First-principles data

According to PBEsol+D3, an As-on-S substitution in Ga₂CS (R3m) (1 in 7) (remark: doubtful: it includes the strain energy of another functional's geometry) has a ΔE_sub of 1.89 eV. According to PET-OMat-S (machine-learned potential), a Mo-on-W substitution in a sheet of WTe₂ (1 in 12) has a ΔE_sub of -0.61 eV. At the PBE+D3(BJ) level, Re substituting for Mo (site 3 of 4) in Mo4S7Se (Pm) (1 in 8) shows a ΔE_sub of 1.90 eV. At the PET-OMat-S (machine-learned potential) level, an I-on-Te substitution (next to 1 Hf and 2 Zr) in a sheet of HfZrNbTe₆ (1 in 18) shows a ΔE_sub of -0.33 eV. According to DFT-LDA, a Cu-on-Li substitution in B32 LiAl (1 in 16) (remark: doubtful: it includes the strain energy of another functional's geometry) has a ΔE_sub of 0.59 eV. At the PET-OMAD-S (machine-learned potential) level, an As-on-Se substitution in Ge₄SSeTe₂ (Pm) (1 in 4) shows a ΔE_sub of 0.57 eV. At the DFT (PBE) level, an O-on-F substitution (site 2 of 3) in Li₆F₅Cl (P2/m) (1 in 10) shows a ΔE_sub of 3.99 eV. According to r2SCAN meta-GGA, In substituting for Si in LiRh2Si2 (P4/mbm) (1 in 12) has a ΔE_sub of 0.97 eV. According to SevenNet-l3i5 (machine-learned potential), a Sb-on-Se substitution in CdHgSSe (P3m1) (1 in 9) has a ΔE_sub of 1.46 eV. According to DFT (PBE), Al substituting for Ir (site 1 of 2) in WIr3O8 (Immm) (1 in 6) has a ΔE_sub of -5.63 eV. According to PET-MAD-S 1.6 (machine-learned potential), Pb substituting for In (site 2 of 3) in InAlPAs (Pm) (1 in 6) has a ΔE_sub of 1.33 eV. At the PET-OMat-S+D3(BJ) (machine-learned potential) level, a Sc-on-W substitution in WMoS₄ (P6̄m2) (1 in 4) shows a ΔE_sub of -0.21 eV. At the DFT (PBE) level, a Mg-on-In substitution in Ag₆InSn (Pmm2) (1 in 4) shows a ΔE_sub of -0.75 eV. At the r2SCAN meta-GGA level, a Zr-on-Hf substitution (site 1 of 2) in Hf₄WC₅ (R3̄m) (1 in 12) (remark: doubtful: it includes the strain energy of another functional's geometry) shows a ΔE_sub of 0.08 eV. According to vdW-DF-cx, an O-on-F substitution in KWN₂F (Pmmm) (1 in 6) (remark: doubtful: it includes the strain energy of another functional's geometry) has a ΔE_sub of -0.90 eV. At the PET-OMat-S (machine-learned potential) level, Zr substituting for Nb in Nb3Ir (Pm-3n) (1 in 24) shows a ΔE_sub of 0.04 eV. At the SevenNet-l3i5 (machine-learned potential) level, a P-on-B substitution in ThB₂C (R3̄m) (1 in 12) shows a ΔE_sub of 0.26 eV. According to SevenNet-0+D3(BJ) (machine-learned potential), an As-on-O substitution (6-fold site) in hexagonal Y₂O₃ (P3̄m1) (under +1% of biaxial strain in the (0001) plane, 1 in 18) has a ΔE_sub of 6.00 eV. According to SevenNet-l3i5 (machine-learned potential), Sn substituting for Ti in Hf2TiCN2 (P-3m1) (1 in 4) has a ΔE_sub of 5.20 eV. According to MACE-MPA-0 (machine-learned potential), a Re-on-W substitution (site 2 of 2) in WMoSi₄ (P2) (1 in 6) has a ΔE_sub of 0.22 eV. According to r2SCAN meta-GGA, a Pb-on-In substitution (4-fold site) in InGaS₃ (P1) (1 in 6) (remark: doubtful: it includes the strain energy of another functional's geometry) has a ΔE_sub of 1.78 eV. At the PET-OMAD-S (machine-learned potential) level, Sb substituting for Te (next to 3 W) in WHfS2Te2 (P3m1) (1 in 8) (remark: doubtful: it includes the strain energy of another functional's geometry) shows a ΔE_sub of 0.66 eV. According to DFT (PBEsol), an In-on-Cd substitution in CdHgSeTe (R3m) (1 in 7) has a ΔE_sub of 0.26 eV. According to DFT (PBEsol), a Mn-on-Ni substitution in PtNiAl₃ (P3m1) (1 in 6) (remark: doubtful) has a ΔE_sub of 1.66 eV. At the DFT (PBEsol) level, Bi substituting for Te (6-fold site) in Sn2GeSeTe2 (P3m1) (1 in 8) shows a ΔE_sub of 0.90 eV. According to PET-OMat-S (machine-learned potential), a vanadium-on-Ti substitution in TiTaC₂ (Pmmn) (1 in 8) has a ΔE_sub of 1.20 eV. According to PBE+D3(BJ), Cl substituting for S in 2H-WS2 (P63/mmc) (under +3% of biaxial strain in the (0001) plane, 1 in 16) has a ΔE_sub of 1.62 eV. According to DFT (PBEsol), a Sn-on-In substitution in YScInN₃ (Imm2) (1 in 9) (remark: doubtful: it includes the strain energy of another functional's geometry) has a ΔE_sub of 0.68 eV. According to MACE-MPA-0 (machine-learned potential), Nb on a lattice site in Ta (Im3̄m) (1 in 32) has a ΔE_sub of -0.02 eV. According to r2SCAN meta-GGA, an As-on-Ge substitution (next to 1 Ge and 3 Sn) in SnGeSi (P3m1) (1 in 8) has a ΔE_sub of 0.24 eV. According to PET-MAD-S 1.6 (machine-learned potential), a Ge-on-As substitution in CuPt-ordered Ga₂AsSb (R3m) (1 in 7) has a ΔE_sub of 0.81 eV. At the MACE-MPA-0 (machine-learned potential) level, a Bi-on-Sn substitution in Sn₃Ge₃N₈ (P6̄) (1 in 6) shows a ΔE_sub of 2.13 eV.